Y2N [R-3m] (on the lattice of In2N) was studied in DFT-r2SCAN (remark: without LO-TO splitting), where its highest zone-center phonon frequency equals 451 cm-1.
Within DFT-PBEsol, LaMo<sub>2</sub>Ge<sub>2</sub>C [#123] (remark: without LO-TO splitting) is found to have a highest zone-center phonon frequency of 527 cm-1.
ZrNb<sub>5</sub>C<sub>6</sub> [#123] was studied in DFT-PBEsol (remark: without LO-TO splitting), where its highest zone-center phonon frequency equals 635 cm-1.
Within DFT-r2SCAN, AlBAs<sub>2</sub> [#160] (-2% axial strain in the [1-100] direction) (remark: without LO-TO splitting) is found to have a highest zone-center phonon frequency of 640 cm-1.
Within DFT-HSE06, As<sub>2</sub>SiO<sub>5</sub> [#36] (remark: without LO-TO splitting) is found to have a highest zone-center phonon frequency of 1139 cm-1.
Within DFT-HSE06, Ti<sub>4</sub>C [#141] (remark: without LO-TO splitting) is found to have a highest zone-center phonon frequency of 579 cm-1.
Within DFT-r2SCAN, SrCu<sub>2</sub>SiSe<sub>2</sub>Te<sub>2</sub> [#5] (remark: without LO-TO splitting) is found to have a highest zone-center phonon frequency of 398 cm-1.
Within DFT-HSE06, Cd<sub>2</sub>PtAg [#123] (remark: without LO-TO splitting) is found to have a highest zone-center phonon frequency of 154 cm-1.
Within PET-OMAD-S (machine-learned potential), Hf<sub>5</sub>Ga<sub>2</sub>C<sub>3</sub> [#166] (remark: without LO-TO splitting) is found to have a highest zone-center phonon frequency of 628 cm-1.
SrGaN [#129] (-3% strain along the [100] axis, no transverse cell relaxation) was studied in MACE-MPA-0 (machine-learned potential) (remark: without LO-TO splitting), where its highest zone-center phonon frequency equals 610 cm-1.
D022 vanadium trialuminide [#139] was studied in DFT (LDA) (remark: without LO-TO splitting), where its highest zone-center phonon frequency equals 396 cm-1.
ordered In<sub>0.5</sub>Al<sub>0.5</sub>Pb [#123] was studied in DFT (LDA) (remark: without LO-TO splitting), where its highest zone-center phonon frequency equals 186 cm-1.
Within DFT-r2SCAN, Sc2YAlN4 [P4mm] (on the lattice of Sc2InAlN4) (remark: without LO-TO splitting) is found to have a highest zone-center phonon frequency of 824 cm-1.
Within rVV10, MgAu<sub>2</sub>F<sub>8</sub> [#12] (ε<sub>biax</sub> = -3% in the (001) plane) (remark: without LO-TO splitting) is found to have a highest zone-center phonon frequency of 607 cm-1.
Within MACE-MPA-0 (machine-learned potential), RbZnAs [P-6m2] (remark: without LO-TO splitting) is found to have a highest zone-center phonon frequency of 201 cm-1.
RbY2TlSe4 [P-6m2] was studied in DFT-PBEsol (remark: without LO-TO splitting), where its highest zone-center phonon frequency equals 226 cm-1.